Calculated properties

Compound, Space group, Method, Remark, Result
Rb2Pb2Te3, C2/c, r2SCAN+rVV10, -, calculated smallest direct gap including spin–orbit coupling (SOC) 0.50 eV
trigonal TlCaScBr6, P-31c, r2SCAN+rVV10, -, mean atoms-in-molecules (AIM) charge on Tl 0.73 e; mean atoms-in-molecules (AIM) charge on Ca 1.56 e; mean atoms-in-molecules (AIM) charge on Sc 1.93 e; mean atoms-in-molecules (AIM) charge on Br -0.70 e
orthorhombic Zr3RhPt2Zn2Al, Amm2, DFT-r2SCAN, -, Bader volume averaged over Zr sites 13.8 Å3; Bader volume averaged over Rh sites 23.8 Å3; Bader volume averaged over Pt sites 26.2 Å3; Bader volume averaged over Zn sites 14.9 Å3; Bader volume averaged over Al sites 8.4 Å3
monoclinic BaV4O9, P2/c, r2SCAN+U, -, mean atoms-in-molecules (AIM) charge on Ba 1.71 e; mean atoms-in-molecules (AIM) charge on V 2.15 e; mean atoms-in-molecules (AIM) charge on O -1.14 e
monoclinic RbCeCoO4, P2_1/m, DFT-HSE06, -, calculated bandgap energy 3.16 eV
tetragonal LaIrSiN, P4/nmm, DFT-r2SCAN, -, ratio of absorption cross-section to particle volume for a small sphere suspended in water at wavelengths of 400 to 700 nm 10 μm²/μm³; ratio of absorption cross-section to particle volume for a small sphere suspended in water at wavelengths of 700 to 1350 nm 8.5 μm²/μm³
CuTiSn2Se5, Cmc21, DFT-HSE06, -, calculated band gap with SOC 0.00 eV
cubic ZrNi4Ru, F-43m, DFT-r2SCAN, -, local magnetic moment on Zr -0.19 Bohr magnetons; local magnetic moment on Ni 0.56 Bohr magnetons; local magnetic moment on Ru 1.04 Bohr magnetons
monoclinic K2CoCl2F2, C2/m, r2SCAN+U, -, b-axis electron effective mass 21 mₑ
hexagonal LiPrGe, P-62m, DFT-r2SCAN, -, imaginary part of the interband dielectric function at 0.5 eV 15; imaginary part of the interband dielectric function at 0.75 eV 14; imaginary part of the interband dielectric function at 1 eV 13; imaginary part of the interband dielectric function at 1.25 eV 13; imaginary part of the interband dielectric function at 1.5 eV 17; imaginary part of the interband dielectric function at 2 eV 24
orthorhombic Ti4GeC2, Cmcm, DFT-r2SCAN, -, volume per atom 12.9 Å3/atom
tetragonal TiBi4, P4/mcc, r2SCAN+rVV10, -, Ti 3d partial density of states at the Fermi level per eV per Ti atom 1.05; Bi 6s partial density of states at the Fermi level per eV per Bi atom 0.036; Bi 6p partial density of states at the Fermi level per eV per Bi atom 0.52
Y2Mn3Sb3O14, C2/m, r2SCAN+U, -, effective mass of electrons normal to the (100) plane 1.9 mₑ; b-axis electron effective mass 2.9 mₑ; electron effective mass along the c axis 35 mₑ
Ti3NbS8, R-3m, r2SCAN+rVV10, -, interband ε2 averaged over 800–2500 nm 6.7
tetragonal Sr2Ag2SeSF2, P4mm, r2SCAN+SOC, -, energy separation of the spin-split valence bands 0.00 meV; conduction-electron spin splitting 0.00 meV; conduction-band spin-splitting constant α 0.12 eV Å
monoclinic FeAsO, P2_1/c, DFT-r2SCAN, -, electric field gradient (EFG) Vzz at iron nuclei -9.48 ×10²¹ V/m²; asymmetry parameter of the electric field gradient at Fe 0.60; electric field gradient (EFG) Vzz at arsenic nuclei 29.8 ×10²¹ V/m²; asymmetry parameter of the electric field gradient at As 0.59; size of the As NMR quadrupolar coupling CQ 224 MHz; highest As NQR frequency 118 MHz
monoclinic LaBi3Se6, P2_1/m, r2SCAN+rVV10, -, electron effective mass in a direction tilted 6 degrees from the perpendicular to the ab plane 1.6 mₑ; electron mass transverse to that direction 0.54 mₑ
Sr3Mg2Cu2P4, P-3m1, DFT-r2SCAN, -, volume per atom 21.8 Å3/atom
rhombohedral Rb4KCuSb2, R-3m, r2SCAN+rVV10, -, mean atoms-in-molecules (AIM) charge on Rb 0.69 e; mean atoms-in-molecules (AIM) charge on K 0.75 e; mean atoms-in-molecules (AIM) charge on Cu -0.38 e; mean atoms-in-molecules (AIM) charge on Sb -1.57 e
tetragonal La2Ni3CuSn4, P-4m2, DFT-r2SCAN, -, ratio of absorption cross-section to particle volume for a small sphere suspended in water at wavelengths of 400 to 700 nm 18 μm²/μm³; ratio of absorption cross-section to particle volume for a small sphere suspended in water at wavelengths of 700 to 1350 nm 8.7 μm²/μm³
monoclinic Ag2TcF7, C2/c, DFT-r2SCAN, -, first-neighbor distance r(Tc–F) 1.93 Å; first-neighbor distance r(Ag–F) 2.42 Å
Ba2IrZnN, P4/mmm, r2SCAN+rVV10, -, imaginary part of the interband dielectric function at 3 eV 6.4; imaginary part of the interband dielectric function at 5 eV 5.7
monoclinic NiAl2TeO6, C2/c, r2SCAN+U, -, mean atoms-in-molecules (AIM) charge on Ni 1.36 e; mean atoms-in-molecules (AIM) charge on Al 2.56 e; mean atoms-in-molecules (AIM) charge on Te 2.44 e; mean atoms-in-molecules (AIM) charge on O -1.49 e
Ba3DyRhO6, R-3c, DFT-r2SCAN, -, first-neighbor distance r(Rh–O) 2.11 Å; first-neighbor distance r(Dy–O) 2.28 Å; first-neighbor distance r(Ba–O) 2.67 Å
tetragonal Ti5CoZn4, P4/mmm, DFT-r2SCAN, -, electric field gradient (EFG) Vzz at cobalt nuclei 1.13 ×10²¹ V/m²; asymmetry parameter of the electric field gradient at Co 0.00; size of the Co NMR quadrupolar coupling CQ 11.5 MHz; highest Co NQR frequency 2.47 MHz
tetragonal RuSn2, I4/mcm, DFT-r2SCAN, "metallic, and in good metals electrons carry most of the heat", electronic contribution to the thermal conductivity at 300 K (Wiedemann–Franz law) 38 W m-1 K-1; B/G ratio 1.95; compressional wave velocity 4.84 km/s; transverse speed of sound 2.67 km/s; average sound speed v_avg 2.98 km/s; TD 329 K; minimal lattice thermal conductivity (k_min) 0.78 W m-1 K-1
tetragonal CoF3, P4/mbm, r2SCAN+U, -, conduction-band effective mass 30.00 mₑ
orthorhombic Hf2Mo3Al4, Fmmm, DFT-r2SCAN, -, Bader volume averaged over Hf sites 15.9 Å3; Bader volume averaged over Mo sites 19.9 Å3; Bader volume averaged over Al sites 16.1 Å3
orthorhombic Y3In5, Cmmm, DFT-r2SCAN, -, Y 4d partial density of states at the Fermi level per eV per Y atom 0.64; In 5s partial density of states at the Fermi level per eV per In atom 0.056; In 5p partial density of states at the Fermi level per eV per In atom 0.25
monoclinic Fr2C2O4·H2O, C2/c, DFT-r2SCAN, -, mean atoms-in-molecules (AIM) charge on Fr 0.92 e; mean atoms-in-molecules (AIM) charge on H 0.62 e; mean atoms-in-molecules (AIM) charge on C 1.71 e; mean atoms-in-molecules (AIM) charge on O -1.30 e
monoclinic CoMnO4, C2/m, r2SCAN+U+rVV10, -, ΔEf -1.28 eV atom⁻¹
tetragonal TaPt6Al, P4/mmm, DFT-r2SCAN, -, rigidity modulus 106 GPa; tensile modulus 280 GPa; Poisson's coefficient ν 0.32; density ρ 18.8 g cm⁻³; bulk modulus under hydrostatic loading 261 GPa; universal anisotropy index A^U 0.26